Calculations on the zinc germanide Zn2Ge (Fm-3m) with DFT (LDA) yield a density of states N(E) averaged over approximately E_F ± 0.2 eV of 0.204 states/eV per atom, a ⟨v_F⟩ of 10.49 10⁵ m/s, a G_VRH of 14.86 GPa, a VRH-averaged elastic modulus E of 41.98 GPa, a C11 of 92.20 GPa and a C12 of 73.63 GPa.

With DFT-r2SCAN, we obtain for intermetallic YNi3Zn2 (P6/mmm) a lowest zone-center optical phonon frequency (negative if imaginary) of -35.41 cm^-1.

With PBEsol+DMFT, we obtain for Ti2NbZn3 (P4/mmm) a largest long-lived d-shell local moment in the paramagnetic state of 0.480 μB, a largest instantaneous d-shell magnetic moment of 1.766 μB and a quasiparticle mass renormalization of 1.431.

Calculations on the potassium gold carbide KAuC2 (P42/mmc) (+2.4% equibiaxial strain in (001)) with DFT-PBEsol yield an ε_s of 10.

Calculations on Tl2GeCl5Br (I4mm) with DFT-PBEsol yield a C33 of 26.55 GPa, a C44 of 12.38 GPa, a highest phonon frequency at q = 0 for the cell used in the calculation of 301.5 cm^-1, a Poisson's ratio (Voigt–Reuss–Hill average) of 0.273, a speed of sound (longitudinal, polycrystalline) of 2.422 km/s and a polycrystalline shear wave velocity of 1.355 km/s.

Calculations on CsZn4BiAs2 (P4/mmm) with optB88-vdW yield a cell volume per atom of 26 Å^3/atom.

Calculations on InAl3Ga2N6 (Cm) (-1.5% biaxial strain in the (001) plane) with DFT-r2SCAN (remark: without LO-TO splitting) yield a maximum zone-center phonon frequency (no LO-TO splitting) of 784 cm^-1.

With DFT-PBEsol, we obtain for intermetallic YCu4Al (F-43m) an enthalpy of formation of -0.3 eV/atom.